First-principles data

Compound, Symmetry, Method, States at the Fermi level per eV per atom of its element (Ca 3d), States at the Fermi level per eV per atom of its element (Rh 4d), States at the Fermi level per eV per atom of its element (Zn 3d)
Ca3Rh2Zn3, "Cmcm, No. 63", r2SCAN, 0.36, 0.43, 0.009